First-principles data

[ωB97M-V//r2SCAN+rVV10] SiO2(101) surface (α-cristobalite) bearing 4.9 OH/nm² as single silanols, reaction O-H* + SiMe3(OMe) + H2O → O-SiMe3* + MeOH + H2O (first ligand exchange), 1.63 nm² simulation cell (remark: not checked against measurements): E_coads of both molecules before reaction, negative = bound = -1.50 eV, E_rxn (separated products vs. separated reactants) = -0.42 eV, energy of the separated products relative to the separated reactants, at the best site found = -0.49 eV, E_rxn with the gaseous product still adsorbed, relative to the separated reactants = -1.49 eV, total desorption energy of the two gaseous products = 1.07 eV